When the (100) surface of HfZrAu4 (C2/m) (17.4 Å film) is calculated with PBE (remark: doubtful: it includes the strain energy of another functional's geometry), the surface energy γ is 1.68 J m⁻².

When the (100) face of Cu$_3$Al (Pmmn, no. 59) (8.3 Å thick film) is calculated with r2SCAN, the surface energy γ is 1.50 J m⁻².

When the (110) surface of zinc-blende AlAs (F-43m) (6.1 Å film) is calculated with PET-OMat-S (machine-learned potential), the surface energy γ is 0.74 J m⁻².

When the (010) face of TiSiO$_4$ (Cmmm, no. 65) (12.5 Å thick film) is calculated with rigid-ion Morse (force field), the surface energy γ is 1.69 J m⁻².